Simulation summary

## orthorhombic titanium disilicide (TiSi$_{2}$) (space group #63), oxygen in an interstitial position
RPBE + defect scattering theory results
remark: not checked against measurements
residual resistivity in the dilute limit (averaged over directions): 39.7 μΩ cm per at.%

## MoOBr2 adsorbed on Mo(110)
RPBE//rev-vdW-DF2 results
remark: the same calculation in rev-vdW-DF2 missed its lab check; some starts fell apart, so it may be short-lived
adsorption energy (negative if bound): -3.31 eV
formation energy (against Mo(s), HBr(g), H2O(g) and H2(g)): -2.90 eV